Calculated properties

IrSi3P2 (P1, #1) | r2SCAN | splitting of the top two valence bands 0.52 eV
barium cadmium oxide (BaCd2O3) (Pmmn, #59) | r2SCAN | splitting of the top two valence bands 0.00 eV
CdCu2GeTe2Se2 (C2, #5) | r²SCAN+rVV10 | splitting of the top two valence bands 0.03 eV
ZnGe2F6 (C2/c, #15) | r2SCAN | splitting of the top two valence bands 0.00 eV
C12H10O4 (P-1, #2) | r²SCAN+rVV10 | splitting of the top two valence bands 0.20 eV
CsBrF4 (C2/c, #15) | r2SCAN | splitting of the top two valence bands 0.00 eV
calcium scandium selenide (CaSc2Se4) (Cmcm, #63) | r2SCAN | splitting of the top two valence bands 0.09 eV
ZnN2O6 (R3, #146) | r²SCAN+rVV10 | splitting of the top two valence bands 0.39 eV
yellow-phase SnRbI3 | r²SCAN+rVV10 | splitting of the top two valence bands 0.00 eV
KCdPS4 (P21/m) | r²SCAN+rVV10 | splitting of the top two valence bands 0.01 eV
InLiSiF6 (P312, #149) | r2SCAN | splitting of the top two valence bands 2.66 eV
C6H7BrN2O2 (Fdd2, #43) | r²SCAN+rVV10 | splitting of the top two valence bands 0.00 eV
Th2CBr3 (C2/m, #12) | r²SCAN+rVV10 | splitting of the top two valence bands 1.91 eV
barium nickel sulfide (BaNi2S3) (P41212, #92) | r2SCAN | splitting of the top two valence bands 0.00 eV
FrCuS3 (C2/c) | r²SCAN+rVV10 | splitting of the top two valence bands 0.39 eV
C24H32N6O2S4 (P-1, #2) | r²SCAN+rVV10 | splitting of the top two valence bands 0.17 eV